Calculated properties

crystal, case, functional, mean copper–ring nitrogen bond length [angstrom], mean Cu–O(water) bond distance [angstrom], number of H-bonds donated to outer-shell waters, no. of H-bonds accepted from outer H₂O
[Cu(CH₂N₅)₂(H₂O)₃] in water, "square pyramidal, doublet, ligand bound by 2 ring N; ligand, in any protonation state: 5-aminotetrazolate", B3LYP-D4/C-PCM with 12 explicit outer waters, 1.976, 2.135, 4, 6